1. Cu2NpRa2Se5 (No. 12): r²SCAN+rVV10 shifted to the HSE06 gap calculated optical absorption onset relative to Eg 0.39 eV, photon energy hν at the 10 per micron onset of direct absorption 1.72 eV, direct absorption coefficient at 589 nm 15 per μm, ideal solar cell efficiency for a 0.5 μm thick absorber with direct absorption only 21.8 %
2. ClCrO3Rb (No. 14): DFT (r2SCAN) energy separation between the two highest valence bands 0.00 eV
3. Au2BaCeSn2 (No. 164): DFT (r2SCAN) net magnetization 0.00 μ_B/atom
4. Ca2SnZn3 (No. 69): DFT (r2SCAN) interband contribution to ε2 at 3 eV 9.0, interband contribution to ε2 at 5 eV 5.0